DFT results

Q: What does DD-PBE0 on HSE06 geometries give for a complex of a Zn dopant on an Al site and a Ge dopant on an Al site in corundum (aluminum oxide) (charge -1, spin 1/2, about C3 symmetry, nucleus: Al with 6 O at 1.85 to 2.00 Å, 3.56 Å from the atom with the most spin, mean of 3 alike) (remark: this charge is never the stable one; the isotropic part lacks core polarization)?
A: The ²⁷Al isotropic hyperfine coupling constant is 3.05 MHz and the axial part b of the aluminum-27 hyperfine interaction (A∥ = A_iso + 2b) is 0.70 MHz.

Q: What does r2SCAN on HSE06 geometries give for Y on Al's site next to Y on Al's site in wurtzite AlN (space group P63mc) (charge -1, spin 1/2, about Cs symmetry, nucleus: Al with 4 N at 1.86 to 1.94 Å, 3.08 Å from the atom with the most spin) (remark: the isotropic part lacks core polarization)?
A: The ²⁷Al isotropic hyperfine coupling constant is 35.9 MHz and the axial part b of the aluminum-27 hyperfine interaction (A∥ = A_iso + 2b) is 9.01 MHz.

Task: estimate the PBEsol on HSE06 geometries result for a complex of a Mg-site vacancy and an Al dopant on a Mg site in magnesia (charge +1, spin 1, about C2v symmetry, nucleus: Al with 6 O at 1.91 to 2.05 Å, part of the defect, 3.58 Å from the atom with the most spin) (remark: the isotropic part lacks core polarization).
Answer: ²⁷Al isotropic hyperfine coupling constant -2.00 MHz and axial part b of the aluminum-27 hyperfine interaction (A∥ = A_iso + 2b) 0.14 MHz

Q: What does DD-PBE0 on HSE06 geometries give for a complex of a F dopant on an O site and an Al dopant on a Hf site in ordered Hf0.5Zr0.5O2 (space group Pc) (polar orthorhombic phase, Hf and Zr in alternate (001) planes, charge -1, spin 1/2, on the O site with 2 Hf and 1 Zr at a mean 2.11 Å, about C1 symmetry, nucleus: Al with 5 O at 1.89 to 2.00 Å and 1 F at 1.93 Å, part of the defect, 4.05 Å from the atom with the most spin) (remark: the isotropic part lacks core polarization)?
A: The ²⁷Al isotropic hyperfine coupling constant is 0.88 MHz and the axial part b of the aluminum-27 hyperfine interaction (A∥ = A_iso + 2b) is 0.23 MHz.